DFT results

formula & case & functional & remark & 0 K thermochemical limit for the reaction [eV] \\
\hline
gas-phase dissociative ionization e⁻ + Pt(MeCp)Me3 → PtMe3⁺ + MeCp + 2 e⁻ & - & ωB97M-V//ωB97X-D3(BJ) & not checked against measurements & 9.84 \\
the gas-phase dissociative ionization e⁻ + C5F12 → CF3CFCF2CF2CF3⁺ (rearranged) + F + 2 e⁻ & parent molecule: perfluoropentane & PBE0-D3(BJ)//ωB97X-D3(BJ) & - & 14.00 \\
gas-phase dissociative ionization e⁻ + SnEtCl2 → SnEtCl⁺ + Cl + 2 e⁻ & - & B2GP-PLYP-D3(BJ)//ωB97X-D3(BJ) & not checked against measurements & 10.64 \\
dissociative ionization of gaseous Cu(O2CH) by electron impact yielding Cu⁺ + O2CH + 2 e⁻ & - & r²SCAN-D4//ωB97X-D3(BJ) & not checked against measurements & 11.59 \\
the gas-phase dissociative ionization e⁻ + SiMe2 → SiMe + CH3⁺ + 2 e⁻ & - & CCSD(T)//ωB97X-D3(BJ) & not checked against measurements & 12.94 \\
the gas-phase dissociative ionization e⁻ + OsOF → OsF + O⁺ + 2 e⁻ & - & ωB97M-V//ωB97X-D3(BJ) & not checked against measurements; includes a large, rough spin-orbit shift & 19.68 \\
gas-phase dissociative electron attachment e⁻ + YCl2(OMe) → YCl2⁻ + OCH3 & - & CCSD(T)//ωB97X-D3(BJ) & not checked against measurements & 3.52 \\
the gas-phase dissociative electron attachment e⁻ + RhCp(cod) → RhCp⁻ + cod & cod: 1,5-cyclooctadiene & B2GP-PLYP-D3(BJ)//ωB97X-D3(BJ) & not checked against measurements & 3.57 \\
gas-phase dissociative ionization e⁻ + AlCl3(NHMe2) → AlCl2(NHMe2) + Cl⁺ + 2 e⁻ & - & r²SCAN-D4//ωB97X-D3(BJ) & not checked against measurements & 18.32 \\
gas-phase ion-pair formation e⁻ + Co(NMe2) → Co⁺ + NMe2⁻ + e⁻ & - & PBE0-D3(BJ)//ωB97X-D3(BJ) & not checked against measurements; a ground state's spin is unsure; an electronic state is unsure & 9.41 \\
formation of the WO⁺/OH⁻ ion pair in electron collisions with free WO(OH) molecules & - & ωB97M-V//ωB97X-D3(BJ) & not checked against measurements & 11.14 \\
gas-phase dissociative electron attachment e⁻ + HNEt2 → CH3CH2NHCH2CH2 + H⁻ & parent molecule: diethylamine & CCSD(T)//ωB97X-D3(BJ) & not checked against measurements & 3.59 \\
gas-phase dissociative ionization e⁻ + Al(nPr)Cl → AlCl⁺ + nPr + 2 e⁻ & - & PBE0-D3(BJ)//ωB97X-D3(BJ) & not checked against measurements & 10.50 \\
reaction InF2Br(g) + e⁻ → InFBr⁺(g) + F(g) + 2e⁻ & - & CCSD(T)//ωB97X-D3(BJ) & not checked against measurements & 12.81 \\
the gas-phase dissociative ionization e⁻ + CH2FCl → CHFCl + H⁺ + 2 e⁻ & - & r²SCAN-D4//ωB97X-D3(BJ) & - & 17.55 \\
the gas-phase ion-pair formation e⁻ + Ir(MeCp)(CO) → Ir(MeCp)⁻ + CO⁺ + e⁻ & - & PBE0-D3(BJ)//ωB97X-D3(BJ) & not checked against measurements; a ground state's spin is unsure & 16.07 \\
gas-phase ion-pair formation e⁻ + Hf(NH2)2(NMe2) → Hf(NH2)2⁺ + NMe2⁻ + e⁻ & - & r²SCAN-D4//ωB97X-D3(BJ) & not checked against measurements & 9.59 \\
gas-phase ion-pair formation e⁻ + Mo(NtBu)Cl → Mo(NtBu)⁺ + Cl⁻ + e⁻ & - & B2GP-PLYP-D3(BJ)//ωB97X-D3(BJ) & not checked against measurements; spin-contaminated & 7.55 \\
gas-phase dissociative ionization e⁻ + PH2(tBu) → PH2⁺ + tBu + 2 e⁻ & - & PBE0-D3(BJ)//ωB97X-D3(BJ) & not checked against measurements & 12.60 \\
Rh⁻ + NH2 channel in DEA to Rh(NH2) in the gas phase & - & r²SCAN-D4//ωB97X-D3(BJ) & not checked against measurements; an atom's spin-orbit lowering may be too small & 1.56 \\
Br⁻ + SbBr2⁺ ion-pair channel of gas-phase SbBr3 under electron impact & - & CCSD(T)//ωB97X-D3(BJ) & not checked against measurements & 7.52 \\
the gas-phase dissociative ionization e⁻ + AlMeI → AlMe + I⁺ + 2 e⁻ & - & r²SCAN-D4//ωB97X-D3(BJ) & not checked against measurements & 12.89 \\
reaction SiH3O(g) + e⁻ → Si(O)H2⁺(g) + H(g) + 2e⁻ & parent molecule: siloxy radical & r²SCAN-D4//ωB97X-D3(BJ) & not checked against measurements & 11.79 \\
gas-phase dissociative ionization e⁻ + Hf(vinyl)Cl3 → HfCl3 + C2H3⁺ + 2 e⁻ & - & B2GP-PLYP-D3(BJ)//ωB97X-D3(BJ) & not checked against measurements & 12.37 \\